DFT results

| crystal | space group | case | method | remark | result |
|---|---|---|---|---|---|
| the gas-phase reaction Hf(CH3O)(MeCp)2(CH3) → Hf(CH3O)(MeCp)(CH3) + MeCp | - | - | rev-vdW-DF2//PBE0-D3(BJ) | not checked against measurements | reaction enthalpy at 298 K 369.2 kJ/mol |
| 3C-SiC crystal (F-43m) with 1.5×10²¹ aluminum atoms per cubic centimeter incorporated on 3.12% of its silicon sites | - | periodic array of neutral dopants, at the undoped r2SCAN lattice, no spin-orbit coupling | LAK on r2SCAN geometries | not checked against measurements | dopant scattering potential for holes (rms matrix element times cell volume, between states 0.72 Å⁻¹ apart and 0.16 eV from the band edge) 31 eV Å³ |
| gaseous BMe2⁻ | - | singlet, anion of: dimethylboron | ωB97X-D3(BJ) | - | Hirshfeld charge on the B atom -0.42 e; Hirshfeld charge on each methyl ligand -0.29 e |
| Al3Ir | P63/mmc | interstitial Ir | LAK + defect scattering theory | not checked against measurements; the lattice has imaginary phonons in one or more functionals; may not be converged with the cell's size; a host atom left its site as it relaxed; may depend on the cell's size | residual resistivity in the dilute limit (averaged over directions) 88.1 μΩ cm per at.% |
| 4H-SiC | P63mc, no. 186 | N dopant on a C site paired with an As dopant on a Si site (N_C–As_Si), 4H polytype, charge +1, spin 1/2, on the hexagonal site of C and the quasi-cubic site of Si, about Cs symmetry | PBEsol on HSE06 geometries | - | net spin on all the As atoms 0.33 electrons; net spin on all the C atoms 0.26 electrons; net spin on all the N atoms 0.22 electrons; net spin on all the Si atoms 0.18 electrons |
| WCl5⁺ + H + 2e⁻ channel in electron ionization of gaseous WHCl5 | - | - | PBE0-D3(BJ)//ωB97X-D3(BJ) | not checked against measurements | thermochemical threshold energy at 0 K 9.85 eV |
| amorphous In-Ga-Zn oxide (In:Ga:Zn = 2:1:2) | - | O atom (bonded to 2 In and 1 Zn; 3.95 Å from the defect) at interstitial H (charge +1; as a hydroxyl; nearest metals In at 2.5 Å, In at 2.7 Å, In at 2.8 Å, Zn at 2.8 Å and In at 2.9 Å) | r²SCAN | such values missed their lab check; a learned potential made the glass; includes a lasting rearrangement of the glass; the sign means little, as η is near 1 | quadrupole coupling C_Q of ¹⁷O -5.64 MHz; field-gradient asymmetry η 0.90 |
| WHOCl3 adsorbed on W(110) | - | - | r2SCAN+rVV10//rev-vdW-DF2 | the same calculation in rev-vdW-DF2 missed its lab check; some starts fell apart, so it may be short-lived | formation energy (against W(s), HCl(g), H2O(g) and H2(g)) -5.77 eV |
| polar orthorhombic (Pca21) Hf0.5Zr0.5O2 with Ge on 6.25% of the cation sites | - | stress-free, one quasi-random Hf15Zr15Ge2O64 cell, single domain, axis 1 the long one and 3 along the polarization as counted from fluorite | HSE06 | not checked against measurements | piezoelectric constant e33 -1.82 C/m²; piezoelectric constant e31 -3.01 C/m²; piezoelectric constant e32 -1.79 C/m²; piezoelectric constant e15 -0.62 C/m²; piezoelectric constant e24 0.74 C/m² |
| CCHCCHO/Ru(10-11) adsorption system | - | - | RPBE//rev-vdW-DF2 | the same calculation in rev-vdW-DF2 missed its lab check | formation energy (against CH4(g), H2O(g) and H2(g)) 5.26 eV |
| scission of surface-bound Ir(CH2CHCH2)2(CH2CCH2) into surface-bound Ir(CH2CHCH2)2 and CH2CCH2 on Ir(211) | - | - | RPBE//rev-vdW-DF2 | the top lies below the separated reactants or products | activation barrier from the adsorbed reactant -0.03 eV |
| gaseous Nb(NtBu)(NEt2)⁻ | - | doublet, anion of: (tert-butylimido)(diethylamido)niobium | ωB97X-D3(BJ) | a ground state's spin is unsure | shortest Nb-N distance (center to ligand) 1.781 Å; longest Nb-N distance (center to ligand) 2.055 Å; N-Nb-N angle 131 degrees |
| P6₃mc phase of GaN with 1.39% of its nitrogen atoms replaced by oxygen (6.1×10²⁰ cm⁻³) | - | periodic array of neutral dopants, at the undoped r2SCAN lattice, no spin-orbit coupling | LAK on r2SCAN geometries | not checked against measurements | shift of the valence band edge on doping (aligned at the host's cores) -0.035 eV; spectral weight kept by the valence band edge 99 %; share of the valence band edge on O 0.2 %; shift of the conduction band edge on doping (aligned at the host's cores) -0.108 eV; spectral weight kept by the conduction band edge 97 %; share of the conduction band edge on O 1.3 % |
| clean TiN(100) surface | - | reaction [C5H7O2]* + Mo(NtBu)2(NMe2)2 → NMe2* + [C5H7O2]Mo(NtBu)2(NMe2)* (Mo(NtBu)2(NMe2)2 = bis(tert-butylimido)bis(dimethylamido)molybdenum) at a full inhibitor layer of acetylacetone (enol) (bound by Hacac → C5H7O2* + ½ H2; 3.4 per nm²), 1.78 nm² cell | r2SCAN+rVV10 | not checked against measurements; from a constrained structure, not a true saddle | transition-state energy (relative to the separated reactants) 4.23 eV |
| unsupported 8-cation-layer (011) slab cleaved from ferroelectric o-ZrO2 (Pca21) | - | polar axis c, with 1 × (F⁻ added on the positive face and H⁺ added on the negative face) per 38 Å² cell | r2SCAN on r2SCAN+rVV10 geometries | not checked against measurements; rough, as the bare film leaves this phase | energy change from the bare film (per pair of charges put on the faces, taking up HF, negative if favorable) -1.433 eV |
| gas-phase ion-pair formation e⁻ + Ta(NEt)F3 → TaF3⁻ + NEt⁺ (rearranged) + e⁻ | - | - | ωB97M-V//ωB97X-D3(BJ) | not checked against measurements | thermochemical threshold energy at 0 K 11.81 eV |
| CsCl-type NiAl Σ3 (112)[1-10] symmetric tilt boundary with Mg replacing Ni | - | 1.24 solute atoms per nm² | r²SCAN | not checked against measurements | segregation energy from the same sort of site in bulk NiAl (negative if bound) (most stable site) -0.47 eV |
| gas-phase dissociative ionization e⁻ + Zr(NH2)(NMe2) → Zr(NH2) + NMe2⁺ + 2 e⁻ | - | - | ωB97M-V//ωB97X-D3(BJ) | not checked against measurements; a ground state's spin is unsure; spin-contaminated; the ion is taken intact, though it has a lower isomer | thermochemical threshold energy at 0 K 12.53 eV |
| bixbyite In2O3 | Ia-3 | Cr on In's site, charge +1, spin 1, on the In site with 6 O at a mean 2.19 Å, about C2 symmetry, nucleus: O with 1 Cr at 1.91 Å and 3 In at 2.26 to 2.32 Å, 1.91 Å from the atom with the most spin, mean of 2 alike | r2SCAN on HSE06 geometries | in a test radical the isotropic part was over 25% off the all-electron value | isotropic ¹⁷O hyperfine coupling a 1.93 MHz; axial ¹⁷O hyperfine coupling b (A∥ = a + 2b) 4.60 MHz |
| a-Al2O3 with an OH site density of 7.2 sites/nm² | - | reaction OctPO3H2 → C8H18O3P* + H* (by O-H scission; OctPO3H2 = octylphosphonic acid), 2.22 nm² cell | r2SCAN+rVV10 | one patch of a glass that a learned potential made; other bonds change too; the slab has a lower form | Bader charge of the reacting Al atom at the transition state 2.60 e; Bader charge of the reacting H atom at the transition state 0.62 e |
| reaction CH2I⁺(g) → CHI⁺(g) + H(g) | - | - | ωB97M-V//ωB97X-D3(BJ) | not checked against measurements | dissociation energy at 0 K 4.70 eV |
| cubic Al | Fm-3m, no. 225 | substitutional Mg (Al site) at the 1/2⟨110⟩ dislocation of edge character, Burgers vector 1/2⟨110⟩, line along ⟨112⟩, glide plane (111), one defect per 9.8 Å of line | r2SCAN on PBEsol geometries | this method missed its lab check | binding energy to the dislocation (positive if they attract) 0.22 eV |
| cubic InP | F-43m, no. 216 | under a constant hydrostatic pressure of 8 GPa, in tension along [111], other stresses relaxed, stress and strain counted from the hydrostatic state | r²SCAN | - | shortest In-P distance (among the unstrained crystal's neighbours, at the highest stress) 2.52 Å; longest In-P distance (among the unstrained crystal's neighbours, at the highest stress) 2.91 Å |
| SiOCH model surface of methylated a-SiO2 (2.8 Si-CH3/nm², 1.4 OH/nm²) | - | reaction O-H* + WF6 → O-WF5* + HF, 1.45 nm² cell | r2SCAN+rVV10 | one patch of a glass that a learned potential made; the slab may have a lower form | length of the new W-O bond in the product 1.84 Å |